{"formula": "InGaZnO4 quenched into the amorphous state at 270 K ps⁻¹", "case": "O atom (neighbours Zn at 1.93 Å (which has 4 O), Zn at 2.04 Å (4 O), Zn at 2.10 Å (3 O), In at 2.14 Å (5 O); 2.95 Å from the defect) at an O vacancy holding two H (charge 0; as two H on metals; the missing O was bonded to 3 Zn; nearest metals Zn at 1.6 Å, Zn at 2.1 Å, Zn at 2.3 Å, Zn at 3.1 Å and In at 3.7 Å)", "xc": "HSE06 ΔSCF on r2SCAN geometries", "remark": "not checked against measurements; a learned potential made the glass", "O 1s BE shift vs. mean O BE of the defect-free film [eV]": 0.55}
{"formula": "amorphous La2O3 on amorphous SiO2", "case": "O atom (bonded to 5 La at 2.35 to 2.96 Å; 4.4 Å into the amorphous La2O3 from the interface) in a stack", "xc": "HSE06 ΔSCF", "remark": "atoms' shifts narrowly missed their lab check; one small model of the interface", "O 1s BE shift (reference: mean peak position inside the amorphous La2O3 film) [eV]": 0.18}
{"formula": "α-quartz silicon(IV) oxide", "sg": "P3_221, No. 154", "case": "arsenic–germanium complex (As_Si–Ge_Si), charge +1, atom: O with 1 As at 1.68 Å and 1 Ge at 1.80 Å, 1.7 Å from the defect", "xc": "PBEsol ΔSCF on r2SCAN geometries", "remark": "such values missed their lab check", "ΔBE(O 1s) vs. defect-free bulk [eV]": 1.75}
{"formula": "amorphous In-Ga-Zn oxide (In:Ga:Zn = 3:1:2)", "case": "O atom (neighbours In at 2.08 Å (which has 5 O), In at 2.10 Å (5 O), In at 2.16 Å (5 O)), defect-free, quenched sample 1", "xc": "HSE06 ΔSCF on r2SCAN geometries", "remark": "not checked against measurements; a learned potential made the glass", "O 1s BE shift vs. mean O BE of the defect-free film [eV]": -0.23}